Computed values

* Ta6O (space group C2/m, No. 12): DFT-r2SCAN average O-site bond length (7 nearest neighbors) 2.346 angstrom